We ran HSE06 on r²SCAN+rVV10 geometries on 2H-MoTe2 (P63/mmc) substitutionally doped with antimony to 5.4×10²⁰ cm⁻³ (2.08% of the tellurium sites) (bulk layered structure, periodically repeated neutral impurities, r2SCAN+rVV10 lattice of the pure host, spin-orbit coupling not included) (remark: not checked against measurements; the mass is rough, as the band is strongly mixed) and found that its carrier group velocity at the Fermi surface divided by that of the pristine host band, corrected for the array's zone folding is 1.15.